First-principles data

## Ta4Mo3 in C2/m
DFT-PBEsol results
smallest principal value of the phonon-limited resistivity tensor at 300 K with spin-orbit coupling (SOC): 6.45 μΩ·cm
ratio of the largest to the smallest principal resistivity with spin-orbit coupling (SOC): 2.29
phonon-limited resistivity at 77 K from the Ziman formula, including spin-orbit coupling: 1.22 μΩ·cm
temperature coefficient of the phonon-limited resistivity at 300 K with spin-orbit coupling: 0.367 % per K
electron transport lifetime τ$_{tr}$ at 300 K (Drude model, SOC included): 14.4 fs
plasma frequency (PBEsol+SOC): 6.29 eV

## rhombohedral ScHfN$_{2}$ in R$\bar{3}$m
DFT-PBEsol results
smallest principal value of the phonon-limited resistivity tensor at 300 K with spin-orbit coupling (SOC): 10.03 μΩ·cm
ratio of the largest to the smallest principal resistivity with spin-orbit coupling (SOC): 1.02
phonon-limited resistivity at 77 K from the Ziman formula, including spin-orbit coupling: 0.66 μΩ·cm
temperature coefficient of the phonon-limited resistivity at 300 K with spin-orbit coupling: 0.482 % per K
electron transport lifetime τ$_{tr}$ at 300 K (Drude model, SOC included): 10.6 fs
plasma frequency (PBEsol+SOC): 6.75 eV